Within PBEsol, BaMnP (P4/nmm) is found to have a bulk elastic modulus of 36 GPa.
Cu2CdSnSeTe3 (Cm) was studied in PBEsol, where its bulk elastic modulus equals 54 GPa.
Al₃N₂As (Cmc2₁) was studied in r2SCAN, where its bulk elastic modulus equals 150 GPa.
Within PBEsol, MnRh3Pt (P21/m) (remark: not the ground state) is found to have a bulk elastic modulus of 242 GPa.
Experimentally, CuInS2 (chalcopyrite, I-42d) has a bulk modulus of 71.1 GPa. CuAu-type CuInS₂ was studied in WC, where its bulk elastic modulus equals 77 GPa.
Within PBEsol, W₂CoNi₂Si₄ (Imm2) is found to have a bulk elastic modulus of 200 GPa.
Within PBEsol, TiAuCuIn (F-43m) is found to have a bulk elastic modulus of 141 GPa.
ZrV₃Mo₂N₆ (P3m1) was studied in MACE-MPA-0 (machine-learned potential), where its bulk elastic modulus equals 330 GPa.
Within PBEsol, LuTeH (P6̄m2) is found to have a bulk elastic modulus of 80 GPa.
Within vdW-DF, CsBaIrH₆ (F4̄3m) is found to have a bulk elastic modulus of 28 GPa.
Within PET-OMAD-S (machine-learned potential), Ba2Pt4Cu5Au (Cmmm) is found to have a bulk elastic modulus of 111 GPa.
LaPd4Sn6 (I-42m) was studied in MACE-MPA-0 (machine-learned potential), where its bulk elastic modulus equals 71 GPa.
Within r2SCAN, Au₅Ga₂SnPb (Cm) is found to have a bulk elastic modulus of 83 GPa.
CdZn₂S₂Te (P3m1) was studied in PBEsol, where its bulk elastic modulus equals 60 GPa.
Within PET-OMat-S (machine-learned potential), Sr2NiF6 (P-3m1) is found to have a bulk elastic modulus of 78 GPa.
Within MACE-MPA-0 (machine-learned potential), Ti3FeAl3Si2 (P-62m) is found to have a bulk elastic modulus of 140 GPa.